Calculated properties

crystal  case  functional  remark  in-plane σ_bulk parallel to the 7.50 Å cell edge at the same strain (σ > 0 in tension) [GPa]  bulk stress σyy at the same strain (y in-plane and perpendicular to the 7.50 Å cell edge, tension positive) [GPa]  absolute value of the bulk shear stress τxy at the film's strain (x along the 7.50 Å lattice vector, z along the film normal) [GPa]
antipolar Pbca Hf0.5Zr0.5O2 (211) slab in vacuum (5 cation layers)  uncapped, strained +3% along both in-plane axes, Hf and Zr each occupying every other cation plane, face indexed on a 10.0 × 5.2 × 5.1 Å lattice  r2SCAN+rVV10  not checked against measurements  10.53  11.02  0.93